{"formula": "trigonal Cd₃Be₃SSe₅", "sg": "P3m1", "xc": "HSEsol", "calculated smallest valence-to-conduction band gap at the same k-point [eV]": 1.753}
{"formula": "orthorhombic InBPAs", "sg": "Ima2", "xc": "PET-OMat-S (machine-learned potential)", "atomic volume [A^3/atom]": 19}
{"formula": "monoclinic HfWO₄", "sg": "P2₁", "case": "uniaxial [100] strain of +3.6%", "xc": "DFT-r2SCAN", "unit-cell parameter a [angstrom]": 5.212, "b-axis length [angstrom]": 4.961, "c [angstrom]": 5.261, "mass per unit volume [g cm⁻³]": 10.69, "mean nearest-neighbour distance [angstrom]": 2.063, "minimum first-shell coordination distance d_min of W [angstrom]": 2.022}
{"formula": "trigonal PbSi₄C₅", "sg": "P3m1", "xc": "DFT-r2SCAN", "remark": "doubtful: it includes the strain energy of another functional's geometry", "formation enthalpy [eV atom⁻¹]": 0.2}